Simulation summary

| Compound | Functional | Spacing [Å] |
|---|---|---|
| Ni(111) on ZrO2(−111) (baddeleyite structure) | r²SCAN+rVV10 | 1.39 |
| Ir (111) on top of Hf-terminated orthorhombic perovskite-structured SrHfO3 (010) | r²SCAN+rVV10 | 2.15 |
| Ir (111) on top of zabuyelite-structured Li2CO3 (001) | r²SCAN+rVV10 | 2.55 |
| Bi (0001) on top of TiO2-terminated cubic perovskite-structured SrTiO3 (001) | r²SCAN+rVV10 | 3.03 |
| W (110) on top of scheelite-structured PbWO4 (101) | r²SCAN+rVV10 | 2.12 |
| Au(001) on ZnO(10−10) (wurtzite structure) | r²SCAN+rVV10 | 2.11 |
| Mo (110) on top of zircon-structured ZrSiO4 (100) | r²SCAN+rVV10 | 1.95 |
| Rh (001) on top of zircon-structured HfSiO4 (100) | r²SCAN+rVV10 | 1.92 |
| Cu (001) on top of Mg-terminated cubic perovskite-structured KMgF3 (001) | r²SCAN+rVV10 | 2.55 |
| Pd (001) on top of Ca-terminated orthorhombic perovskite-structured CaSnO3 (010) | r²SCAN+rVV10 | 2.31 |
| Ta (110) on top of rock salt-structured MgO (001) | r²SCAN+rVV10 | 2.54 |
| Ni (111) on top of TiO2 (110) (brookite type) | r²SCAN+rVV10 | 1.74 |
| CoAl (110) on top of Sr-terminated orthorhombic perovskite-structured SrZrO3 (101) | r²SCAN+rVV10 | 2.36 |
| In (101) on top of zircon-structured ZrSiO4 (101) | r²SCAN+rVV10 | 2.45 |
| Tl (0001) on top of zircon-structured YVO4 (100) | r²SCAN+rVV10 | 2.45 |
| Tl (0001) on top of TiO2 (101) (anatase type) | r²SCAN+rVV10 | 2.46 |
| Ir (111) on top of Sr-terminated orthorhombic perovskite-structured SrHfO3 (101) | r²SCAN+rVV10 | 2.52 |
| Ag (111) on top of β-YF3-structured YF3 (010) | r²SCAN+rVV10 | 2.64 |
| Ag (111) on top of rhombohedral perovskite-structured LaAlO3 (11−20) | r²SCAN+rVV10 | 2.24 |
| Co (0001) on top of TiO2 (101) (rutile type) | r²SCAN+rVV10 | 1.62 |
| Ag (111) on top of Al2O3 (01−12) (corundum type) | r²SCAN+rVV10 | 2.38 |
| Pd(111) on Hf-ended SrHfO3(010) (orthorhombic perovskite structure) | r²SCAN+rVV10 | 2.13 |
| Ru(0001) on MgTiO3(0001) (ilmenite structure) | r²SCAN+rVV10 | 2.20 |